{"formula": "Al₄HfC₄", "sg": "P-3m1", "xc": "PBE", "calculated Eg [eV]": 0.0}
{"formula": "Hf₂Si₄C₅", "sg": "R-3m", "xc": "PET-OMAD-S (machine-learned potential)", "remark": "doubtful: it includes the strain energy of another functional's geometry", "enthalpy of formation [eV atom⁻¹]": -0.2}